Calculated properties

Q: What does r²SCAN give for Nb4FeGe [P4/mcc, No. 124]?
A: The theoretical density is 8.36 g/cm³, the signed distance to the hull of all other phases (positive above) is 92 meV atom⁻¹, the cohesive energy is 5.89 eV atom⁻¹ and the DOS at EF is 0.88 per eV per atom.

Task: estimate the r2SCAN+rVV10 result for LiPbIF2 [P4mm, No. 99].
Answer: theoretical density 5.90 g/cm³, signed distance to the hull of all other phases (positive above) 108 meV atom⁻¹ and cohesive energy 3.77 eV atom⁻¹

Q: What does r²SCAN give for GdWNiB6 [Imm2, No. 44]?
A: The theoretical density is 8.76 g/cm³, the cohesive energy is 6.40 eV atom⁻¹ and the DOS at EF is 0.35 per eV per atom.

Task: estimate the r2SCAN+rVV10 result for thortveitite-type Mn2P2O7 [C2/m, No. 12].
Answer: theoretical density 3.78 g/cm³ and cohesive energy 5.47 eV atom⁻¹
In experiments on Mn2P2O7 (C2/m), the density is 3.707 g/cm³.

Q: What does r²SCAN give for Cr3ReO8 [Cmmm, No. 65]?
A: The theoretical density is 6.49 g/cm³, the signed distance to the hull of all other phases (positive above) is 11 meV atom⁻¹, the cohesive energy is 5.54 eV atom⁻¹ and the DOS at EF is 0.17 per eV per atom.

Task: estimate the GGA-PBE result for TlI [F-43m].
Answer: theoretical density 4.38 g/cm³, signed distance to the hull of all other phases (positive above) 81 meV atom⁻¹ and cohesive energy 2.26 eV atom⁻¹
Experiment gives TlI (Cmcm) a density of 7.1 g/cm³ (298 K) and a cohesive energy of 2.1 eV per atom.

Task: estimate the r2SCAN+U result for MgFeF5 [C2/c, No. 15].
Answer: theoretical density 3.39 g/cm³ and signed distance to the hull of all other phases (positive above) 61 meV atom⁻¹

Q: What does GGA-PBE give for LuTa2B6 [P6/mmm, No. 191]?
A: The theoretical density is 11.42 g/cm³, the signed distance to the hull of all other phases (positive above) is -81 meV atom⁻¹, the cohesive energy is 7.19 eV atom⁻¹ and the DOS at EF is 0.21 per eV per atom.